When Pd₃SeS₅ (R3, no. 146) (ε_biax = +2% in the (0001) plane, all other strains zero) is calculated with rev-vdW-DF2, the near-Fermi-level density of states (DOS, window half-width ≈ 0.2 eV) is 0.359 states/eV per atom, the strain energy per atom is 9.547 meV atom⁻¹ and the average in-plane stress (σxx + σyy)/2 (tensile > 0) is 4.231 GPa.